DFT results

compound; space group; case; method; result
IrMoO5; P2_1/c; -; r2SCAN+rVV10; "density 7.94 g/cm³; energy above competing phases 66 meV/atom; cohesive energy 5.53 eV/atom; states at Fermi level 0.18 per eV per atom"
BaCo4N2; Immm; -; r2SCAN; "density 4.88 g/cm³; energy above competing phases 277 meV/atom; cohesive energy 4.37 eV/atom; states at Fermi level 0.08 per eV per atom"
VSbP; C2/m; -; r2SCAN+rVV10; "density 6.38 g/cm³; energy above competing phases 434 meV/atom; cohesive energy 3.95 eV/atom; states at Fermi level 0.24 per eV per atom"
Y4O5; C2; -; r2SCAN; "density 4.80 g/cm³; cohesive energy 6.94 eV/atom"
LuAl3O6; P2_1/c; -; r2SCAN+rVV10; "density 6.20 g/cm³; energy above competing phases 31 meV/atom; cohesive energy 6.79 eV/atom"
Mo3Te5; P-1; -; r2SCAN+rVV10; "density 7.03 g/cm³; energy above competing phases 58 meV/atom; cohesive energy 4.06 eV/atom; states at Fermi level 0.41 per eV per atom"
K3SrF5; P21/m; -; r2SCAN; "density 3.07 g/cm³; energy above competing phases 27 meV/atom; cohesive energy 4.31 eV/atom"
Ag5PO4; P-1; -; r2SCAN+rVV10; "density 7.45 g/cm³; energy above competing phases 16 meV/atom; cohesive energy 4.06 eV/atom; states at Fermi level 0.07 per eV per atom"
K3Cu2Cl9; C2/c; -; r2SCAN; "density 2.65 g/cm³; energy above competing phases 38 meV/atom; cohesive energy 2.85 eV/atom"
Nb2CS; P-3m1; spin-unpolarized; r2SCAN; "density 6.09 g/cm³; cohesive energy 6.74 eV/atom; states at Fermi level 0.255 per eV per atom"
BaLa3O3; C2; -; r2SCAN; "density 5.66 g/cm³; energy above competing phases 56 meV/atom; cohesive energy 5.77 eV/atom; states at Fermi level 0.24 per eV per atom"
B34O9S28; R3; -; r2SCAN+rVV10; "density 2.41 g/cm³; energy above competing phases 28 meV/atom; cohesive energy 5.49 eV/atom"
Th2TcMn3; R-3m; -; r2SCAN; "density 10.33 g/cm³; energy above competing phases 23 meV/atom; cohesive energy 4.71 eV/atom; states at Fermi level 0.81 per eV per atom"
Ti3S4F; P1; -; r2SCAN+rVV10; "density 3.58 g/cm³; energy above competing phases 25 meV/atom; cohesive energy 5.47 eV/atom; states at Fermi level 0.47 per eV per atom"
Ba2HfOS3; P4/nmm; -; r2SCAN; "density 5.26 g/cm³; energy above competing phases 231 meV/atom; cohesive energy 5.57 eV/atom"
ZnTa2N4; P4_12_12; -; r2SCAN; "density 9.62 g/cm³; cohesive energy 6.21 eV/atom"
Mn3PdF8; Cmmm; -; r2SCAN+U; "density 4.38 g/cm³; energy above competing phases 19 meV/atom"
Ti2GaSi; P4/mmm; -; r2SCAN; "density 5.40 g/cm³; energy above competing phases 151 meV/atom; cohesive energy 4.75 eV/atom; states at Fermi level 0.47 per eV per atom"
Mn2PdBi2; P2/m; -; r2SCAN+rVV10; "density 9.36 g/cm³; energy above competing phases 53 meV/atom; cohesive energy 3.48 eV/atom; states at Fermi level 0.44 per eV per atom"
Sr3SnSe4; Pm-3m; -; r2SCAN+rVV10; "density 4.90 g/cm³; energy above competing phases 16 meV/atom; cohesive energy 4.41 eV/atom"
W6B; Cmcm; -; r2SCAN; "density 18.43 g/cm³; energy above competing phases 13 meV/atom; cohesive energy 7.81 eV/atom; states at Fermi level 0.41 per eV per atom"
ReIrAl4; Cmmm; -; r2SCAN; "density 9.60 g/cm³; energy above competing phases -25 meV/atom; cohesive energy 5.49 eV/atom; states at Fermi level 0.01 per eV per atom"
CrGa4Ge; Cm; -; r2SCAN; "density 6.12 g/cm³; energy above competing phases 72 meV/atom; cohesive energy 3.14 eV/atom; states at Fermi level 0.17 per eV per atom"
ZrRu2O5; Pmn21; -; r2SCAN; "density 6.65 g/cm³; energy above competing phases 145 meV/atom; cohesive energy 5.99 eV/atom; states at Fermi level 0.22 per eV per atom"